Computed values

At the r2SCAN level, an O atom (bonded to 3 Ga; 2.63 Å from the defect) at an O vacancy holding two H (charge 0; as two H on metals; the missing O was bonded to 3 Ga; nearest metals Ga at 1.9 Å, Ga at 1.9 Å, Ga at 2.1 Å, Ga at 3.1 Å and Ga at 3.6 Å) in amorphous In-Ga-O with In:Ga = 1:5 (remark: such values missed their lab check; a learned potential made the glass; the sign means little, as η is near 1) shows a ¹⁷O NMR quadrupolar coupling parameter C_Q of 2.74 MHz and an EFG tensor asymmetry of 0.91.
According to HSE06, the N_O-Sr_Hf complex in HfZrO4 (space group No. 7) (polar orthorhombic phase, Hf and Zr in alternate (001) planes, charge +2, spin 1/2, on the O site with 2 Hf and 1 Zr at a mean 2.11 Å, about C1 symmetry, nucleus: Sr with 7 O at 2.26 to 2.79 Å and 1 N at 2.53 Å, part of the defect, 2.53 Å from the atom with the most spin) has a nuclear quadrupole coupling constant of ⁸⁷Sr of 79.7 MHz, an asymmetry parameter of the electric-field-gradient (EFG) tensor of 0.43, a N↑ − N↓ in the atom's Voronoi cell of 0.003 electrons, a site-projected net spin of s character (PAW sphere) of -0.001 electrons, a d-projected spin magnetization within the atom's PAW sphere of 0.002 electrons and a f component of the site's PAW-sphere spin magnetisation of 0.001 electrons.